Q: What does r²SCAN give for interstitial B at the (103)[010] symmetric tilt grain boundary in C11b WSi2 (most stable interstitial site, one solute atom per 1.00 nm²) (remark: not checked against measurements)?
A: The segregation energy from an interstitial site in bulk WSi2 (negative if bound) is -1.44 eV.